DFT (r2SCAN) gives cubic Sn3InO in No. 221 (-1% (001) biaxial strain) an average DOS within approximately ±0.2 eV of the Fermi level of 0.394 states/eV per atom, a ΔE vs. the undeformed cell of 1.653 meV/atom and a direction-averaged in-plane stress σ_ip (positive for tension) of -1.164 GPa.
mBEEF predicts that cubic NbW2 in No. 227 has an average DOS within approximately ±0.2 eV of the Fermi level of 1.099 states/eV per atom.
DFT-LDA gives Cu3In2Te2 in R-3m an average DOS within approximately ±0.2 eV of the Fermi level of 0.228 states/eV per atom.
DFT (PBEsol) predicts that HfZr3Au2 in P4mm has an average DOS within approximately ±0.2 eV of the Fermi level of 0.475 states/eV per atom, a Hill shear modulus of 49.76 GPa, a polycrystalline Young's modulus (Hill) of 133.0 GPa, an elastic constant C11 of 198.0 GPa, an elastic constant C12 of 86.00 GPa and an elastic constant C13 of 121.0 GPa.
DFT (r2SCAN) predicts that CaRh2GaSi in I4mm (at 5 GPa) has an average DOS within approximately ±0.2 eV of the Fermi level of 0.388 states/eV per atom.
hybrid DFT (HSE06) gives tetragonal Zr3Mo in No. 129 (remark: doubtful) an average DOS within approximately ±0.2 eV of the Fermi level of 1.146 states/eV per atom.
GAM predicts that hexagonal Ti6Zn2C in No. 189 has an average DOS within approximately ±0.2 eV of the Fermi level of 1.252 states/eV per atom.
hybrid DFT (HSE06) predicts that tetragonal Mn2CoZn in No. 99 (at 2.5 GPa) has an average DOS within approximately ±0.2 eV of the Fermi level of 0.364 states/eV per atom, a spin polarization near the Fermi level of -27.67 % and a highest spin magnetic moment among all atomic sites of 4.380 μB.
WC gives tetragonal ZrTi2Ru3 in No. 123 an average DOS within approximately ±0.2 eV of the Fermi level of 0.281 states/eV per atom.
DFT (PBEsol) gives Heusler MnPd2Sn an average DOS within approximately ±0.2 eV of the Fermi level of 0.463 states/eV per atom, an average v_F of 6.384 10⁵ m/s, a spin polarization near the Fermi level of -18.63 % and a highest spin magnetic moment among all atomic sites of 3.945 μB. Measurements on it find an ordered moment of 4.2 μB (for Mn).
DFT (PBEsol) predicts that tetragonal Mg3Ti2Ru in No. 123 has an average DOS within approximately ±0.2 eV of the Fermi level of 1.038 states/eV per atom, a Hill shear modulus of 34.39 GPa, a polycrystalline Young's modulus (Hill) of 89.15 GPa, an elastic constant C11 of 165.1 GPa, an elastic constant C12 of 30.00 GPa and an elastic constant C13 of 57.42 GPa.
DFT-LDA gives cubic Nb3Ru in No. 225 an average DOS within approximately ±0.2 eV of the Fermi level of 0.553 states/eV per atom and an average v_F of 5.413 10⁵ m/s.